According to CCSD(T)//PBE0-D3(BJ), the gas-phase reaction ScCl2(SMe) → ScCl2 + SMe (remark: not checked against measurements) has a bond dissociation enthalpy at 298 K of 358.9 kJ/mol.
According to PBE0-D3(BJ), the gas-phase reaction Fe(hfac)3 → Fe(hfac)2 + hfac (hfac: hexafluoroacetylacetonato) (remark: not checked against measurements; a ground state's spin is unsure) has a bond dissociation enthalpy at 298 K of 215.3 kJ/mol and a reaction entropy at 298 K and 1 bar of 210 J/(mol K).
According to PBE0-D3(BJ), the gas-phase reaction Ca(tfac)2 → Ca(tfac) + tfac (tfac: trifluoroacetylacetonato) (remark: not checked against measurements) has a bond dissociation enthalpy at 298 K of 522.1 kJ/mol and a reaction entropy at 298 K and 1 bar of 202 J/(mol K).
According to CCSD(T)//PBE0-D3(BJ), the gas-phase reaction ZnHBr → ZnH + Br has a bond dissociation enthalpy at 298 K of 406.0 kJ/mol.